Simulation summary

formula  space group  case  functional  result
In8As7Sb  P-4m2  -  GGA-PBEsol  lowest optical phonon at the zone centre (negative if imaginary) 43.08 cm⁻¹; mean lattice thermal conductivity at 300 K 13.12 W/(m K); lattice thermal conductivity across the c axis at 300 K 12.95 W/(m K); lattice thermal conductivity along the c axis at 300 K 13.45 W/(m K); mean lattice thermal conductivity at 300 K with a single isotope of each element 13.14 W/(m K)
ordered MgSe0.5Te0.5  I-42d  (100) in-plane biaxial strain of +1.5%  HSE03  theoretical smallest direct gap 2.999 eV